First-principles data

silanol-terminated SiO2(101) in the α-cristobalite structure, αOH = 4.9 OH/nm² (single silanols only), reaction O-H* + B2H6 → O-B2H5* + H2 (first ligand exchange), periodic surface cell, 1.63 nm²; transition-state theory on RPBE//r2SCAN+rVV10 (remark: r2SCAN+rVV10 missed its lab check on barriers; a lower path may exist; other bonds change too); log10 of the rate of crossing the barrier in s⁻¹ (from the gas at 1 Torr, per free site, 100 °C) -13.6; log10 of the rate of crossing the barrier in s⁻¹ (from the gas at 1 Torr, per free site, 200 °C) -10.3; log10 of the rate of crossing the barrier in s⁻¹ (from the gas at 1 Torr, per free site, 300 °C) -8.1; log10 of the rate of crossing the barrier in s⁻¹ (from the gas at 1 Torr, per free site, 400 °C) -6.6
Si(111) with one H on each top Si atom, etch step (*Si)SiF3 + H2O(g) → *SiH + SiF3(OH)(g) (H2O breaking the last Si-Si back bond), 1.15 nm^2 surface supercell; transition-state theory on HSE06-D3(BJ)//r2SCAN+rVV10 (remark: r2SCAN+rVV10 missed its lab check on barriers); log10 of the rate of crossing the barrier in s⁻¹ (from the gas at 1 Torr, per free site, 25 °C) -20.3; log10 of the rate of crossing the barrier in s⁻¹ (from the gas at 1 Torr, per free site, 250 °C) -10.6; log10 of the rate of crossing the barrier in s⁻¹ (from the gas at 1 Torr, per free site, 600 °C) -5.2; log10 of the rate constant of crossing the barrier in s⁻¹ (from the adsorbed state, 25 °C) -13.5